According to DFT (PBEsol), the (100) surface of Na2MgSnSe4 (I-4) (17.2 Å film) has an ionization energy of 5.77 eV.

According to r2SCAN meta-GGA, triclinic lanthanum scandium iron oxide La2ScFeO6 (P-1) (remark: not the ground state) has a maximum atom-resolved spin moment of 4.109 μB.